First-principles data

Within RPBE ΔSCF on r2SCAN+rVV10 geometries, a surface Mo atom (bonded to 10 Mo, and to Cl of the adsorbate; level with the adsorbate-free surface's top heavy atom; one of 6 alike) beside reacted WOCl4 (split into Cl3OW (on Mo) and Cl (on Mo)) on clean Mo(110) surface (surface concentration Γ = 0.89 nm⁻²) (remark: its lab check passed, but had no case like this; other products may be lower) is found to have a Mo 3d5/2 core-level binding energy (CLBE, Fermi-level reference, aligned to one measured peak) of 227.71 eV and a binding energy offset of the molybdenum 3d5/2 photoemission peak from the substrate's own peak of -0.19 eV.